Calculated properties

A manganese–tin defect pair (Mn_Ga–Sn_Ga) in GaN (charge +1, spin 2, about C1 symmetry, nucleus: Ga with 4 N at 1.92 to 1.96 Å, 3.26 Å from the atom with the most spin) was studied in r2SCAN on HSE06 geometries, where its ⁶⁹Ga nuclear quadrupole coupling eQV_zz/h equals 10.3 MHz and its Voronoi spin population of the atom equals 0.015 electrons.